First-principles data

We ran EAM (force field) on Co2 Ni1 Ta1 (#166) and found that its lowest zone-center optical phonon frequency (negative if imaginary) is 95.05 cm⁻¹.

We ran WC on a (10-10) slab of Hg2 U1 (#191) (13.2 Å thick film) (remark: doubtful: it includes the strain energy of another functional's geometry) and found that its surface energy is 1.14 J/m^2.

We ran GGA-PBEsol on Al1 Ga1 Ni3 Zn2 (#12) and found that its mean atomic volume is 12.9 Å³/atom.

When a neutral V(Fe) center in Al9 Ba1 Fe2 (#191) (24-atom supercell, elemental reference states) is calculated with GGA-PBEsol, the formation energy E_f is 1.57 eV.

We ran GGA-PBEsol on a slab cut parallel to the (010) plane of As3 Fe2 Ti4 (film thickness ca. 11 Å, Miller–Bravais indices {10-10} in the hexagonal parent, Zr substitution at the outermost Ti positions) and found that its work function is 3.69 eV.

We ran GGA-PBEsol on a (101) slab of Au1 Pt1 (#129) (10.6 Å thick film) and found that its work function is 5.42 eV.

We ran HSEsol+SOC on a (10-10) slab of Au1 Bi2 Ni1 (#164) (7.5 Å thick film) (remark: doubtful: it includes the strain energy of another functional's geometry) and found that its surface energy is 0.58 J/m^2.

We ran r²SCAN on a Se(I) center (1-fold site) in C2 I3 N2 Rb1 (#59) (1/12 substitution) and found that its substitution energy E_sub is 0.92 eV.

We ran HISS on a (010) slab of Cu1 Hg1 I1 S1 (#33) (4.2 Å thick film) and found that its calculated VBM–CBM gap is 3.24 eV.

When a (100) slab of Ca1 Ni1 Si3 (#107) (8.1 Å thick film) is calculated with HSE12s, the calculated VBM–CBM gap is 0.00 eV.

We ran DFT-LDA on a neutral Sc-on-Al antisite in MgScAlO4 (Imma) (28-atom cell) and found that its calculated widest DOS gap near the Fermi level E_F is 3.906 eV and its calculated gap between the highest occupied and lowest unoccupied levels is 3.906 eV.

When a (010) slab of As2 Ni3 Sb2 (#14) (9.5 Å thick film) is calculated with BEEF-vdW, the DOS near E_F (about ±0.2 eV) is 0.566 states/eV per atom.

We ran HSE on Ag2 Hg1 O1 Se2 Si1 Te1 (#8) and found that its alloy formation enthalpy from the Cm parent compounds Ag2HgSiOTe3 and Ag2HgSiOSe3 is 11.01 meV/atom.

When a (100) slab of ordered In0.8Ga0.2N (#44) (3.4 Å thick film) is calculated with DFT-LDA, the ionisation energy is 5.59 eV.

When a (010) slab of Ga3 N2 P1 (#36) (8.8 Å thick film) is calculated with HSE, the calculated E_g (direct) is 2.588 eV.

When Bi1 In2 Sb3 (#187) is calculated with GGA-PBEsol, the formation energy from the elements is 0.06 eV/atom.

We ran PET-OMat-S (machine-learned potential) on a (001) slab of Ge2 La1 Ni1 (#62) (10.5 Å thick film) and found that its surface energy is 0.99 J/m^2.

We ran r²SCAN on SrNa2S2 (P-3m1) and found that its mean atomic volume is 24.6 Å³/atom.

When a neutral Ru(Ga) center in Co2 Ga3 Ru1 Sc3 (#157) (27-atom simulation cell) is calculated with r²SCAN, the mean radial displacement of the defect's first coordination shell (positive outward) is 0.014 Å and the largest atomic shift in the host crystal is 0.136 Å.

We ran DFT-LDA on B2 Cr1 Mg2 Mn1 Y4 (#139) and found that its DOS near E_F (about ±0.4 eV) is 0.871 states/eV per atom, its spin polarization near E_F is -28.27 % and its maximum spin magnetic moment on a single atom is 2.575 μ_B.

When a neutral V(Sn) center in Ba3 Pt7 Sn2 (#12) (36-atom simulation cell) is calculated with HISS, the DOS near E_F (about ±0.4 eV) is 0.314 states/eV per atom.

When a neutral Co interstitial in CoCu3In6 (P3m1) (30-atom cell) is calculated with GGA-PBEsol, the DOS near E_F (about ±0.4 eV) is 0.389 states/eV per atom, the spin polarization near E_F is -3.45 %, the total magnetic moment per cell is 0.265 μ_B and the maximum spin magnetic moment on a single atom is 0.220 μ_B.

We ran ωB97X on Hg3Zn5S4Te4 (Pm) and found that its calculated widest DOS gap near the Fermi level E_F is 4.524 eV and its calculated gap between the highest occupied and lowest unoccupied levels is 4.524 eV.

When a neutral V(S) center in a sheet of Hf1 S2 Se4 Sn2 (27-atom simulation cell) is calculated with DFT-LDA (remark: doubtful), the E_vac − E_CBM is 5.52 eV.